formula & space group & system & theory & remark & result \\
\hline
oxygen vacancy (V_O) in low-density amorphous InGaZnO$_{4}$ (ρ = 4.75 g/cm³) & - & 168-atom cell, configuration 7 & r²SCAN & a learned potential made the glass; not checked against measurements & arithmetic mean of the locally relaxed energies at all O sites, relative to the lowest-energy form found, at charge +2 1.71 eV; standard deviation of the energy among all O sites at charge state +2 after local relaxation only 0.66 eV \\
bare monoclinic HfO$_{2}$(-111) substrate & - & ordered monolayer of the thiol C10H5F17S (R-SH → RS* + H*, R = 1H,1H,2H,2H-perfluorodecyl, H* on a surface anion) & BEEF-vdW on rev-vdW-DF2 geometries & not checked against measurements; a small difference, which magnifies errors; at one density or more, protons moved, so the layer isn't quite the equation's product & incremental reaction energy per added molecule (2.29 → 3.44 nm⁻², negative if exothermic) -1.5 eV \\
AlN$_{2}$Ti & I4$_{1}$/amd & point defect F$_{i}$, most stable site, F takes a site of N and pushes that atom out, F next to 2 Al and 3 Ti and 1 N, host N displaced off the lattice sites, F taken from F2 gas & r²SCAN & not checked against measurements & solution energy without ZPE correction 1.87 eV; solution energy E$_{sol}$ including zero-point energy 1.90 eV \\
bare TiN (100) substrate & - & C atom (bonded to 2 H, C and Si) of intact adsorbed Si(nPr)Cl3, surface coverage 0.86 nm⁻² & r²SCAN on r²SCAN+rVV10 geometries & at best metastable, as a reacted form is lower; a bond of the surface opens; the hole is probably overscreened in this small cell & Bader charge of C with the core hole (hole charge included) -1.33 e; core-hole-induced increase in the adsorbate's Bader electron count (overestimates CT) 0.47 \\
dehydrated a-SiO$_{2}$ (strained, exposed Si sites, 1.4 free OH nm⁻²) & - & C atom (in C5H5Mg; bonded to H, 2 C and Mg; one of 5 alike) of reacted MgCp2 (split into C5H5Mg (on O) and C5H5 (on Si)), surface coverage 0.69 nm⁻² & PBEsol ΔSCF on r²SCAN+rVV10 geometries & its lab check passed, but had no case like this; one small patch, and a learned potential made the glass; the surface is metastable, as it has a lower form; other products may be lower & BE(C 1s) relative to E$_{vac}$ of the surface prior to adsorption (single-line experimental calibration) 290.33 eV \\
gas-phase ion-pair formation e⁻ + BH2(NMe2) → BH2⁺ + NMe2⁻ + e⁻ & - & - & CCSD(T)//ωB97X-D3(BJ) & not checked against measurements & 0 K thermochemical limit for the reaction 13.38 eV \\
AlCTi$_{2}$ & P6$_{3}$/mmc & point defect Si$_{i}$ & RPBE on r²SCAN geometries & not checked against measurements & dissolution energy of Si, referenced to bulk Si 0.23 eV \\
Si(110) with adsorbed H covering the rest of the surface & - & band of the Si-Cl stretch of Cl bonded to Si (one mode per cell) at the reacting site after the step SiH2Cl2(g) → SiH2Cl* + Cl* (at two bonded surface atoms (bare Ge and bare Ge)), 1.3 nm² surface cell & PBEsol & not checked against measurements; the product may have lower forms & surface-normal component of the infrared intensity per cell 25 km/mol \\
SiI$_{3}$N(C(CH$_{3}$)(NCH$_{3}$))(CH$_{3}$)* → Me-amd* + SiI$_{3}$* on Si-terminated RhSi(011) (MnP-type, b < a < c) & - & Me-amd: N,N'-dimethylacetamidinate & harmonic transition-state theory on r²SCAN+rVV10//rev-vdW-DF2 & the same calculation in rev-vdW-DF2 missed its lab check on barriers; a lower, chelated state may have been missed; only an estimate, as no saddle converged; a reactant or product has no intact minimum; further bonds break past the saddle & decadic logarithm of the forward rate coefficient in s⁻¹ at 200 °C 5.7; decadic logarithm of the forward rate coefficient in s⁻¹ at 300 °C 7.1; decadic logarithm of the forward rate coefficient in s⁻¹ at 400 °C 8.1 \\
SiH$_{3}$N(CH$_{3}$)$_{2}$ adsorbate on the Si termination of TiSi(210) (axis convention b < c < a) & - & - & detailed balance with unit sticking on r²SCAN+rVV10//rev-vdW-DF2 & the same calculation in rev-vdW-DF2 missed its lab check on binding energies & log10 of the desorption rate constant in s⁻¹ at 200 °C 1.2; log10 of the desorption rate constant in s⁻¹ at 300 °C 4.2; log10 of the desorption rate constant in s⁻¹ at 400 °C 6.3 \\
gas-phase dissociative electron attachment e⁻ + SiH3(hmds) → SiH3 + hmds⁻ & - & hmds: bis(trimethylsilyl)amido & ωB97M-V//ωB97X-D3(BJ) & not checked against measurements & 0 K thermochemical limit for the reaction 2.02 eV \\
hydrogen interstitial defect in amorphous In-Ga-Zn oxide of metal composition In:Ga:Zn = 5:1:6 & - & in charge state +1, bonded as H–O(Zn)2(In) with O–Zn 1.96, 1.99 Å and O–In 2.18 Å, next O 1.58 Å from H & r²SCAN & a learned potential made the glass; this method's wavenumbers just missed their lab check & harmonic O-H stretching frequency 2868 cm⁻¹; O–H bond length 1.008 Å; net Bader charge of H 0.63 e \\
[Ta(C$_{2}$H$_{3}$O$_{2}$)(OH)$_{5}$]⁻(aq) & - & octahedral, singlet, ligand bound by 1 carboxyl O; ligand, in any protonation state: acetate & B3LYP-D4/C-PCM with 12 explicit outer waters & - & Ta–O(ligand carboxyl) bond distance (mean) 2.153 Å; average Ta–O(hydroxide) bond length 1.980 Å; hydrogen-bond number N$_{HB}$ (donor: solute, acceptor: outer waters) 4; number of HOH···solute hydrogen bonds from the outer waters 8 \\
Mo$_{2}$N (dimolybdenum nitride) & I4$_{1}$/amd & free-standing 0.64 nm thick (100) film, conduction along [010] at 300 K, 3 atomic planes thick & r²SCAN & not checked against measurements & ballistic conductance per unit width for a Fermi level shift of -0.2 eV 5.20 G₀/nm; ballistic conductance per unit width for a Fermi level shift of -0.1 eV 5.80 G₀/nm; ballistic conductance per unit width for a Fermi level shift of +0.1 eV 4.07 G₀/nm; ballistic conductance per unit width for a Fermi level shift of +0.2 eV 5.38 G₀/nm \\
bare W(110) & - & reaction MoCl5 → MoCl4* + Cl* at a full inhibitor layer of p-toluidine (bound by toluidine → C7H8N* + ½ H2; 2.0 per nm²), less one molecule per cell,, 1.48 nm² cell & optB88-vdW//r²SCAN+rVV10 & not checked against measurements; other bonds change too & ΔE$_{rxn}$ (separated reactants → adsorbed products) -7.10 eV \\
an extra Al atom in amorphous SiOCN with 11% H & - & charge +2, Fermi level at mid-gap, mean over cells' lowest sites & DD-PBE0 on r²SCAN geometries & not checked against measurements; the glass is a bond-switching model; charge or spin leaves the guest in some cells & insertion energy relative to an isolated Al atom -1.02 eV \\
4H-silicon carbide & - & (H$_{i}$–O$_{C}$) defect complex, 4H polytype, charge 0, spin 1/2, on the quasi-cubic site of C, about C1 symmetry, nucleus: Si with 4 C at 1.88 to 1.89 Å, 3.05 Å from the atom with the most spin & r²SCAN on HSE06 geometries & this charge is never the stable one & N↑ − N↓ in the atom's Voronoi cell 0.011 electrons \\
clean alpha-Al$_{2}$O$_{3}$ (0001) & - & ordered monolayer of the phosphonic acid C2H7O3P (R-PO(OH)2 → RPO3H* + H*, R = ethyl, H* on a surface anion), surface density 5.11 molecules per nm², 1 in each cell & BEEF-vdW on rev-vdW-DF2 geometries & this kind of calculation missed its lab check; such changes were mostly too negative; protons moved, so the layer isn't quite the equation's product; includes a rearrangement of the surface & work function change upon coating (vacuum level shift, no band bending) -0.05 eV \\
gas-phase reaction MgCl(OSiMe3) → MgCl + OSiMe3 & - & - & CCSD(T)//PBE0-D3(BJ) & not checked against measurements & bond dissociation energy at 298 K (as an enthalpy) 489.6 kJ/mol \\
amorphous form of Ga$_{2}$O$_{3}$ & - & O atom (bonded to 4 Ga; 2.77 Å from the defect) at an O vacancy holding one H (charge -1; as H on metal; the missing O was bonded to 3 Ga; nearest metals Ga at 1.6 Å, Ga at 1.6 Å, Ga at 2.1 Å, Ga at 3.3 Å and Ga at 3.4 Å) & r²SCAN & such values missed their lab check; a learned potential made the glass; metals trap two of the electrons, and in HSE06 such forms are almost never as stable as charge +1 & ¹⁷O quadrupole coupling constant (C_Q) -3.06 MHz; η (EFG) 0.10 \\
hexagonal gallium nitride & - & point defect Mg$_{Ga}$, charge 0, spin 1/2, about C1 symmetry, nucleus: Ga with 4 N at 1.91 to 1.96 Å, 3.8 Å from the atom with the most spin, mean of 2 alike & DD-PBE0 on HSE06 geometries & may not be the lowest state of this charge; the cell is far too small for this state & e²qQ/h for ⁶⁹Ga -11.3 MHz; N↑ − N↓ in the atom's Voronoi cell -0.001 electrons \\
gas-phase dissociative electron attachment e⁻ + MeOH → CH2OH + H⁻ & - & parent molecule: methanol & B2GP-PLYP-D3(BJ)//ωB97X-D3(BJ) & not checked against measurements & 0 K thermochemical limit for the reaction 3.47 eV \\
La substituting for Hf at the 180° domain wall on (010) in ferroelectric orthorhombic (Pca2_1) HfO$_{2}$ & - & with the tetragonal pattern reversed and the polar layers in register, which is locally Pbca, charge -1, defect at (0, 0, 0) of the non-polar parent's cell, one defect per 53 Å² of wall, wall moving with oxygen staying in its cation tetrahedron & HSE06 on r²SCAN+rVV10 geometries & not checked against measurements; uncorrected for its images' field, which can attract the wall & activation energy of the single wall step that crosses the defect, taken in the easier direction 1.765 eV; harder-direction activation barrier for a domain-wall step across the defect 1.836 eV; overall DW propagation barrier across the defect site (easier direction) 2.127 eV; maximum cumulative energy rise as the domain wall passes the defect, harder direction 2.197 eV \\
AuLi$_{2}$Tl & F-43m & r2SCAN-relaxed structure & r²SCAN + Boltzmann transport with a constant relaxation time & this method missed its lab check on Hall coefficients for a constant mean free path; the lattice has imaginary phonons at 295 K in one or more functionals & weak-field ordinary Hall coefficient at 295 K 1.28 ×10⁻¹⁰ m³/C \\